formula, symmetry, method, remark, avg. NN distance r_NN [angstrom], "⟨d_NN⟩ (Mo site, 8-fold coordination) [angstrom]"
MoSb, P63/mmc, GGA-PBEsol, doubtful, 2.701, 2.754